Co7Pt3 [No. 12] by DFT-r2SCAN → formation energy -0.08 eV/atom
InSbSe [No. 164] by r²SCANh → formation energy -0.47 eV/atom
half-Heusler YbPtSb by r²SCAN+rVV10 → formation energy -1.14 eV/atom
CrSO4·3H2O [No. 9] by r²SCAN+U → formation energy -1.36 eV/atom
Rb2Zn3GeAs4 [C222] by DFT-r2SCAN → formation energy -0.41 eV/atom
NaNi3O6 [C2/m] by DFT-r2SCAN → formation energy -1.18 eV/atom
Ga4As3N [No. 215] by r²SCAN+rVV10 → formation energy -0.29 eV/atom
Zn2FeTi2AsP6O24 [No. 146] by r²SCAN+U → formation energy -2.38 eV/atom